Computed values

r2SCAN+D4 predicts that monoclinic SbSe2 in C2/m has a volume of 27.7 Å³ per atom.
r²SCAN predicts that orthorhombic Rh3Au3Zn4 in Pmma has a volume of 14.7 Å³ per atom.